Calculated properties

Cu₆SeS₃Cl₄ (R3) was studied in PBEsol+DMFT, where its maximum long-time d-shell magnetic moment in the paramagnetic phase equals 0.045 Bohr magnetons, its largest instantaneous d-electron local moment equals 0.512 Bohr magnetons and its m*/m_band equals 1.033.